| formula | space group | case | functional | remark | result |
|---|---|---|---|---|---|
| AgZnScF6 | P-31c | - | r²SCAN | - | rms displacement along one axis at 0 K (Ag) 0.049 Å; rms displacement along one axis at 0 K (Zn) 0.048 Å; rms displacement along one axis at 0 K (Sc) 0.049 Å; rms displacement along one axis at 0 K (F) 0.070 Å |
| Sr$_3$In$_2$P$_4$ | Pnnm | electrons in the conduction band | r2SCAN with spin–orbit coupling | The undoped crystal's own electrons and holes change the coefficient by 10 μV/K or more up to 10¹⁸ per cm³ at 900 K, and the second set's often at heavier doping and lower temperature too. Those values hang on the gap, and on giving electrons and holes the same relaxation time. r2SCAN usually makes a gap too narrow. HSE06 gives these bands a gap of 1.33 eV | highest power factor over relaxation time (with a coefficient of at least 100 microvolt per K, 300 K) 8.2 ×10¹⁰ W/(m K² s) |
| orthorhombic Y2W3O12 | Pbcn | holes | r2SCAN with spin–orbit coupling | The holes are so heavy that they may hop rather than move in bands, which the calculation assumes | Seebeck coefficient at 600 K (doping 1e+18 per cm³) 814 μV/K; Seebeck coefficient at 600 K (doping 1e+19 per cm³) 615 μV/K; Seebeck coefficient at 600 K (doping 1e+20 per cm³) 417 μV/K; Seebeck coefficient at 600 K (doping 1e+21 per cm³) 222 μV/K |
| monoclinic RbSO2F | P21/m | - | r²SCAN | - | isochoric specific heat at 298 K 0.584 J/(g K) |
| Ge$_2$SiSe$_4$ | P2$_1$/c | at T = 300 K | r2SCAN+rVV10 | - | cubic forces at classical thermal displacements percent of harmonic 18; four phonon percent of heat carrying phonons scattering 9; tunnelling percent of conductivity 23 |
| half-Heusler ZrIrAs | F-43m | - | r²SCAN | - | formation energy -1.1 eV/atom |
| Cu$_2$CdGeTe$_2$S$_2$ | C2 | - | r²SCAN | - | highest polar longitudinal frequency 345 cm-1 |
| Li$_4$(OH)$_3$Cl | P2$_1$/m | - | r²SCAN | - | electronic permittivity 2.25; ionic permittivity 2.36; refractive index 1.50; birefringence 0.011; reflectance below the gap 0.040; electronic polarisability 8.47 Å³ per formula unit |